Calculated properties

[DFT (r2SCAN)] tetragonal MgCrB4 (space group I-4m2): formation energy per atom = -0.23 eV per atom
[DFT (r2SCAN)] monoclinic Pd8AlTe2 (space group C2/m): formation energy per atom = -0.41 eV per atom